Simulation summary

formula  symmetry  system  method  remark  result
otherwise H-terminated Si(110)  -  reaction SiH2(g) → SiH2* (addition to dangling bonds; the Si atom bridges the two sites) at two bonded surface atoms (bare Ge and bare Ge), in-plane supercell area 1.25 nm²  RPBE//r2SCAN+rVV10  not checked against measurements; a structure isn't fully relaxed  energy of the product relative to the separated reactants -2.12 eV
substitutional Ag at a lattice site 0.7 Å below the stepped Rh(211) surface  -  -  r2SCAN+rVV10 on rescaled rev-vdW-DF2 geometries  the same calculation in rev-vdW-DF2 missed its lab check on pure metals; the slab may have a lower magnetic state  E_sub (Ag replacing Rh, solid Ag and Rh as references) 0.10 eV; ΔE_seg (this site minus the equivalent site at 4.5 Å depth) -1.08 eV
amorphous indium zinc oxide (In:Zn = 1:2 in atomic ratio) with interstitial hydrogen  -  156-atom supercell, sample 5  DD-PBE0 + transition-state theory with r2SCAN prefactors  a learned potential made the glass; the activation energy is too high, to judge by measurements  Ea from an Arrhenius fit of the defect diffusivity over 100–400 °C, charge state +1 1.32 eV; log10 of the diffusion prefactor in cm²/s (charge +1, 100 to 400 °C) -0.5
aluminum nitride  P6_3mc  Sc_Al at the (10-10) IDB* inversion domain boundary, charge state 0  DFT-r2SCAN  not checked against measurements  E_seg at the site nearest the fault plane, negative for binding -0.072 eV
atomic Si on the Ir(100) surface  -  1.7 Si atoms/nm², most stable site  BEEF-vdW on rescaled rev-vdW-DF2 geometries  the same calculation in rev-vdW-DF2 missed its lab check on pure metals; the real surface reconstructs, unlike this one  adsorption energy (Si taken from solid Si, negative if exothermic) -2.10 eV
monoclinic HfO2  P21/c  C on O's site next to N on O's site, charge +2, spin 1/2, on the O site with 3 Hf at a mean 2.08 Å and the O site with 3 Hf at a mean 2.08 Å, about C1 symmetry  DFT-HSE06  -  net unpaired spin on all carbon atoms combined 0.41 electrons; net unpaired spin on all hafnium atoms combined 0.23 electrons; net unpaired spin on all nitrogen atoms combined 0.22 electrons; net unpaired spin on all oxygen atoms combined 0.14 electrons
half-monolayer (2×1) phase of O in triply coordinated sites on Mo(110)  -  surface Mo atom (bonded to O and 10 Mo, and to F of the adsorbate; 1.1 Å below the adsorbate-free surface's top heavy atom; one of 2 alike) beside intact adsorbed WF6, θ = 0.89 nm⁻²  r2SCAN ΔSCF on r2SCAN+rVV10 geometries  its lab check passed, but had no case like this  BE(Mo 3d5/2) relative to the Fermi edge with single-line experimental calibration 228.11 eV; Mo 3d5/2 relative binding energy (substrate line set to zero) 0.22 eV; initial-state component of the Mo 3d5/2 binding energy shift with respect to the substrate line 0.38 eV; final-state term of ΔEB(Mo 3d5/2) relative to the substrate peak -0.16 eV
clean β-Si3N4(0001) surface  -  surface Si atom (bonded to 3 N, and to C of the adsorbate; 0.3 Å below the adsorbate-free surface's top heavy atom) beside reacted acetylacetone (enol) (split into C5H7O2 (on N and Si) and H (on N)), θ = 0.67 nm⁻²  PBEsol ΔSCF on r2SCAN+rVV10 geometries  its lab check passed, but had no case like this; the surface is metastable, as it has a lower form; other products may be lower  BE(Si 2p3/2) relative to E_vac of the surface prior to adsorption (single-line experimental calibration) 106.92 eV; Si 2p3/2 relative binding energy (substrate line set to zero) 0.20 eV
Si2H6 adsorbed on Si-terminated MnP-type RhSi(011) (axes b < a < c)  -  -  optB88-vdW//rev-vdW-DF2  the same calculation in rev-vdW-DF2 missed its lab check; some starts fell apart, so it may be short-lived  E_ads (negative if bound) -0.75 eV; formation energy w.r.t. SiH4(g) + H2(g) -0.61 eV
underdense amorphous InGaZnO4 of density 5.24 g/cm³  -  In atom (bonded to 5 O at 2.08 to 2.31 Å), pristine, quenched model 6  r2SCAN with semicore states  such values missed their lab check, which had only other elements; a learned potential made the glass  C_Q (e²qQ/h) of ¹¹⁵In 383 MHz
amorphous Al2O3 with 7.2 OH per nm²  -  reaction O-H* + BCl3 → O-BCl2* + HCl, 1.11 nm² cell  optB88-vdW//r2SCAN+rVV10  not checked against measurements; one patch of a glass that a learned potential made; other bonds change too; the slab has a lower form  energy of the adsorbed products relative to the separated reactants -1.66 eV; reaction energy from the separated reactants to the separated products -1.11 eV; desorption energy E_des of the gas-phase product 0.55 eV
gas-phase dissociative electron attachment e⁻ + Si(nPr)Cl3 → Si(nPr)Cl2⁻ + Cl  -  -  r2SCAN-D4//ωB97X-D3(BJ)  not checked against measurements  thermodynamic threshold (T = 0 K) 2.68 eV